Simulation summary

Zr6CoRh [I4/mmm]; r²SCAN; Zr 4d projected DOS at the Fermi level (states/eV per Zr atom) 0.65; Co 3d projected DOS at the Fermi level (states/eV per Co atom) 0.33; Rh 4d projected DOS at the Fermi level (states/eV per Rh atom) 0.33
Sm6Co2Ga [Immm]; r²SCAN; Sm 5d projected DOS at the Fermi level (states/eV per Sm atom) 0.63; Co 3d projected DOS at the Fermi level (states/eV per Co atom) 0.43; Ga 4s projected DOS at the Fermi level (states/eV per Ga atom) 0.039; Ga 4p projected DOS at the Fermi level (states/eV per Ga atom) 0.35